With MS0, we obtain for a HfTeH2(11-20) slab (R3m, rhombohedral) (10.6 Å thick) a VBM depth below vacuum of 4.89 eV. With optB88-vdW, we obtain for a 2D sheet of Hf2S3Se (Pm, monoclinic) (2L) (remark: doubtful) a VBM depth below vacuum of 6.31 eV. With r2SCAN+SOC, we obtain for a BiCuSF2(110) slab (Cmcm, orthorhombic) (14.7 Å thick) a VBM depth below vacuum of 5.75 eV. With PBEsol, we obtain for a (100)-oriented film of SnFr2I4 (thickness: approx. 12 Å, indexing: ordered cell, substitution: Cl for outermost I) a VBM depth below vacuum of 4.65 eV. With PBEsol, we obtain for an alpha-caesium perrhenate(001) slab (14.7 Å thick) a VBM depth below vacuum of 7.42 eV. Calculations on a ZnCa4O5(110) slab (I4, tetragonal) (10.4 Å thick) with HISS yield a VBM depth below vacuum of 4.79 eV. Calculations on a Cd3Mg2Te5(100) slab (I-4m2, tetragonal) (6.9 Å thick) with PBEsol+D3(BJ) yield a VBM depth below vacuum of 5.31 eV. With PBEsol, we obtain for a PtGeTe(010) slab (Pca21, orthorhombic) (6.3 Å thick) a VBM depth below vacuum of 5.11 eV.